At the r²SCAN+D3(BJ) level, 3R-niobium diselenide shows a lowest optical phonon at the zone centre (negative if imaginary) of 134.3 cm⁻¹.

According to r²SCAN+D3(BJ), Sb2AsS2 (C2/m) has a lattice constant a of 10.87 Å, a lattice constant b of 3.945 Å, a lattice constant c of 12.53 Å, a density of 5.199 g/cm³, a mean distance to the nearest neighbour of 2.459 Å and a β of the conventional cell of 114.5 °. Measurements on it find a density of 5.21 g/cm³ (paakkonenite).